Simulation summary

Mg2CdS3 (space group Cmc21) by r²SCAN+rVV10 → EST(h⁺) 0.10 eV, self-trapped hole level depth 1.29 eV
CaGeN2 (space group R-3m) by r2SCAN meta-GGA → cell volume per atom 11 A^3/atom
Sr2Nb5O9 (space group P4/mmm), (001) slab by r2SCAN meta-GGA → surface energy σ 1.2 J m⁻²
Cs2PtC2 (space group P-3m1) by r2SCAN meta-GGA → bulk modulus 37 GPa
ZrFe2Si2 (space group I4/mmm), (001) slab, nonmagnetic calculation by r2SCAN meta-GGA → surface energy σ 2.0 J m⁻²
Li2CuIn2 (space group R-3m) by r2SCAN meta-GGA → mean formation energy of a set of vacancies 0.16 eV
SiTe8S7O32 (space group P1) by HSE06 hybrid DFT → theoretical SOC-corrected band gap 4.13 eV, ρ 3.90 g/cm³, energy above the convex hull of competing phases 149 meV per atom
TiTa3 (space group Fm-3m) by r2SCAN meta-GGA → theoretical E_gap 0.0 eV